Calculated properties

C4H4N8 (P21/c) (at 1.5 GPa) was studied in vdW-DF-cx, where its theoretical band gap equals 2.3 eV.
Cd6Si2NF (Fm-3m) was studied in WC, where its theoretical band gap equals 0.0 eV.
CdHg2Zn2Se5 (R3m) was studied in M06, where its theoretical band gap equals 1.3 eV.
Within DFT-HSE06, CsKIn2O2 (Cm) is found to have a theoretical band gap of 1.3 eV.
SnTeS4 (P2/m) (+3% shear strain between [100] and [010]) was studied in HSE06+D3, where its theoretical band gap equals 1.3 eV.
Within HLE17, HgGa4As4S (R3m) (ε_biax = +2.4% in the (10-10) plane) (remark: doubtful: the gap is so narrow that the bands may be crossed or inverted) is found to have a theoretical band gap of 0.1 eV.
VTi2Si2C5 (P3m1) (+3% biaxial strain in the (11-20) plane) was studied in DFT-HSE06, where its theoretical band gap equals 0.0 eV.
Ti2Si2MoC5 (P3m1) (P3m1 site ordering, fraction of unlike pairs = 12%) was studied in DFT-HSE06, where its theoretical band gap equals 0.0 eV.
Pd2Ge (P4/nmm) (-1.2% biaxial strain in the (001) plane) was studied in SG4, where its theoretical band gap equals 0.0 eV.
Within DFT-HSE06, Sn4SSe2Te (R3m) (lattice fixed to that of Ge4SSe2Te) is found to have a theoretical band gap of 0.0 eV.
Within DFT-HSE06, Ag5Zn2 (I4/mmm) is found to have a theoretical band gap of 0.0 eV.
Within MS1, K2HfHF5 (Amm2) is found to have a theoretical band gap of 5.7 eV.
Ba4Zr3S10 (I4/mmm) was studied in DFT-HSE06, where its theoretical band gap equals 1.2 eV.
TaCo2B4 (Immm) was studied in r²SCAN-L, where its theoretical band gap equals 0.0 eV.
Within DFT (LDA), NbCu3 (Fm-3m) is found to have a theoretical band gap of 0.0 eV.
Hf2Sn (I4/mmm) (ε_biax = +1.5% in the (001) plane) was studied in MN15-L, where its theoretical band gap equals 0.0 eV.
Within DFT (LDA), In3S4 (Cmmm) is found to have a theoretical band gap of 0.0 eV.
Within DFT-r2SCAN, Bi2Ge3O9 (P6_3/m) (ε_biax = +1% in the (0001) plane) is found to have a theoretical band gap of 3.6 eV.
Within DFT-PBEsol, SnMg5Se4Te2 (P3m1) is found to have a theoretical band gap of 1.0 eV.
Within DFT-HSE06, TiMnSe4 (C2/m) is found to have a theoretical band gap of 0.0 eV.
Within DFT-HSE06, Li2InBS4 (Ama2) is found to have a theoretical band gap of 2.5 eV.
C34H54S2 (P-1) was studied in r²SCAN+D3(BJ) (remark: doubtful: the cell isn't fully relaxed), where its theoretical band gap equals 2.9 eV.
Within B1WC, La4SiGeBr4 (P2/m) (strained +3.6% in shear between [100] and [010]) is found to have a theoretical band gap of 0.9 eV.
GeTeS4 (P2/m) (lattice fixed to that of SnTeS4) was studied in HSE06+D3(BJ), where its theoretical band gap equals 0.5 eV.